With ωB97X-D3(BJ), we obtain for the gas-phase reaction of the precursor Ir(hfac)(CO) with the co-reactant H2O, giving IrH(hfac)(OH)(CO) by oxidative addition (hfac: hexafluoroacetylacetonate) a r_O–H (broken bond, product geometry) of 2.87 Å, a Mayer bond order of the broken O-H bond in the product of 0.03, a d(Ir–O) of the new bond in the product of 1.93 Å, a Mayer bond order (MBO) of the newly formed Ir–O bond in the product of 0.97, a d(Ir–H) of the new bond in the product of 1.53 Å and a Mayer bond order (MBO) of the newly formed Ir–H bond in the product of 0.96.

With ωB97X-D3(BJ), we obtain for the gas-phase reaction of Pt(CH3)2(CO)2 with H2O giving the oxidative-addition product PtH(CH3)2(OH)(CO)2 (remark: the path may end in a higher isomer of the product) a r_O–H (broken bond, product geometry) of 3.66 Å, a Mayer bond order of the broken O-H bond in the product of 0.10, a d(Pt–O) of the new bond in the product of 2.08 Å, a Mayer bond order (MBO) of the newly formed Pt–O bond in the product of 0.63, a d(Pt–H) of the new bond in the product of 1.58 Å and a Mayer bond order (MBO) of the newly formed Pt–H bond in the product of 0.83.